Simulation summary

CaZn2O3 [Immm, #71] by PBEsol => E_f -1.89 eV atom⁻¹
Fe2CoSn [F-43m, #216] by RPA@PBEsol (remark: doubtful: it includes the strain energy of another functional's geometry) => E_f -0.05 eV atom⁻¹
IrCu [Pm-3m, #221] by r2SCAN => E_f 0.30 eV atom⁻¹
Na2PtI2Br4 [P-1, #2] by r2SCAN+D3(BJ) => E_f -1.13 eV atom⁻¹